{"formula": "CeP6N12H4", "sg": "Fmm2", "xc": "DFT-r2SCAN", "volume per atom [Å3/atom]": 11}
{"formula": "CsCrO3F", "sg": "Cc", "xc": "DFT-r2SCAN", "shortest Cr–O distance [Å]": 1.60, "shortest Cr–F distance [Å]": 1.76, "shortest Cs–F distance [Å]": 3.12}
{"formula": "Rb3DyHo2S6", "sg": "C2/m", "xc": "r2SCAN+rVV10", "conduction-band effective mass [mₑ]": 0.53}
{"formula": "CoSnBr6", "sg": "C2/c", "case": "119Sn Mössbauer spectrum", "xc": "r2SCAN+rVV10", "Sn isomer shift relative to CaSnO3 or SnO2 [mm/s]": 1.13, "quadrupole splitting ΔEQ of Sn [mm/s]": -0.02, "electric field gradient Vzz at Sn [×10²¹ V/m²]": 0.28, "asymmetry parameter η of the Sn EFG tensor": 0.03}
{"formula": "CsCoInF6", "sg": "Imma", "xc": "r2SCAN+U shifted to the HSE06 gap", "long-wavelength index of refraction": 1.49, "electronic dielectric constant": 2.21, "real refractive index (589 nm)": 1.50, "Δn(λ → ∞)": 0.017, "optical birefringence at 589 nm": 0.018, "Abbe number": 62}
{"formula": "Ca4ReN5", "sg": "I4", "xc": "DFT-r2SCAN", "in-plane (ab) electron effective mass [mₑ]": 2.4, "electron effective mass along the c axis [mₑ]": 7.0}
{"formula": "YScF6", "sg": "Fm-3m", "xc": "r2SCAN + spin-orbit coupling", "linear spin-splitting coefficient of the conduction band [eV Å]": 0.00}
{"formula": "TiBi", "sg": "P63/mmc", "xc": "DFT-r2SCAN", "DOS at EF with SOC [per eV per atom]": 0.75}
{"formula": "SrInSnBi", "sg": "Pmmm", "xc": "r2SCAN+rVV10", "per-atom electron population of the occupied In(5s) states": 1.6, "normalized first moment of the occupied In 5s projected density of states about EF [eV]": -4.71, "per-atom electron population of the occupied In(5p) states": 1.9, "per-atom electron population of the occupied Sn(5s) states": 1.7, "normalized first moment of the occupied Sn 5s projected density of states about EF [eV]": -6.82, "per-atom electron population of the occupied Sn(5p) states": 2.7}
{"formula": "C11H13NO2", "sg": "C2", "xc": "r2SCAN+rVV10 shifted to the HSE06 gap", "refractive index at 589 nm in a direction 25° from the a axis": 1.62, "RI at 589 nm (along b)": 1.83, "n (λ = 589 nm, E at 55° to c)": 1.90}
{"formula": "Ba4AgZr3O12", "sg": "Im-3m", "xc": "DFT-r2SCAN", "per-atom electron population of the occupied Ag(4d) states": 8.9, "normalized first moment of the occupied Ag 4d projected density of states about EF [eV]": -5.12, "per-atom electron population of the occupied Ba(5p) states": 5.9, "normalized first moment of the occupied Ba 5p projected density of states about EF [eV]": -11.08, "per-atom electron population of the occupied Zr(4d) states": 1.9, "normalized first moment of the occupied Zr 4d projected density of states about EF [eV]": -3.28}
{"formula": "zincospiroffite (Zn2Te3O8)", "xc": "DFT-r2SCAN", "C44 [GPa]": 17.8, "C55 [GPa]": 35.2, "C66 [GPa]": 13.2, "C15 [GPa]": 3.2, "C25 [GPa]": 9.2, "C35 [GPa]": 4.4}
{"formula": "CaAg2TiS4", "sg": "I-42m", "xc": "DFT-r2SCAN", "per-atom electron population of the occupied Ag(4d) states": 9.8, "VBM-referenced center of mass of the occupied Ag 4d partial DOS [eV]": -3.06, "per-atom electron population of the occupied Ti(3d) states": 2.6, "VBM-referenced center of mass of the occupied Ti 3d partial DOS [eV]": -2.39, "per-atom electron population of the occupied S(3p) states": 5.0, "VBM-referenced center of mass of the occupied S 3p partial DOS [eV]": -2.57}
{"formula": "Mg2Ni3As", "sg": "P63/mmc", "xc": "DFT-r2SCAN", "average Bader volume per Mg atom [Å3]": 5.6, "average Bader volume per Ni atom [Å3]": 16.5, "average Bader volume per As atom [Å3]": 19.5}
{"formula": "Na3Ba2NpSe6", "sg": "C2/m", "xc": "r2SCAN+rVV10", "absolute local spin moment on Np including SOC [μ_B]": 2.43}
{"formula": "Mg3Ag2Al4", "sg": "C2/m", "xc": "DFT-r2SCAN", "real part ε1 of the complex permittivity for 633 nm light": -20, "imaginary dielectric function ε2(633 nm)": 23}
{"formula": "YNi2Te3", "sg": "P21/m", "xc": "DFT-r2SCAN", "absorption cross section per unit volume of a small sphere in water from 400 to 700 nm [μm²/μm³]": 19, "absorption cross section per unit volume of a small sphere in water from 700 to 1350 nm [μm²/μm³]": 14}
{"formula": "Ca3ZrZn4", "sg": "P4/mmm", "xc": "DFT-r2SCAN", "L*": 75, "redness (a*)": 4, "b* (CIELAB color)": 0.00, "CIELAB chroma C*": 4}
{"formula": "ScHfB4", "sg": "Immm", "xc": "DFT-r2SCAN", "absorption cross section per unit volume of a small sphere in water from 400 to 700 nm [μm²/μm³]": 11, "absorption cross section per unit volume of a small sphere in water from 700 to 1350 nm [μm²/μm³]": 12}
{"formula": "TiNi3Pt4", "sg": "I4/mmm", "xc": "DFT-r2SCAN", "d ln M/d ln V": 2.00, "K [GPa]": 229}
{"formula": "LaRh2SbAs", "sg": "P4/nmm", "xc": "DFT-r2SCAN", "volume per atom [Å3/atom]": 20}
{"formula": "MgRuSn", "sg": "I4mm", "xc": "DFT-r2SCAN", "C11 [GPa]": 212, "C12 [GPa]": 90.1, "C13 [GPa]": 78.2, "C33 [GPa]": 149, "C44 [GPa]": 109, "C66 [GPa]": 94.4}
{"formula": "Na2Ag3Cl8", "sg": "C2/m", "xc": "r2SCAN+rVV10", "shortest Ag–Cl distance [Å]": 2.41, "shortest Na–Cl distance [Å]": 2.79}
{"formula": "RbEr2Cu3Se5", "sg": "Cmcm", "xc": "DFT-r2SCAN", "remark": "4f levels left out", "E_above_hull [meV/atom]": 1, "density ρ [g/cm³]": 6.68}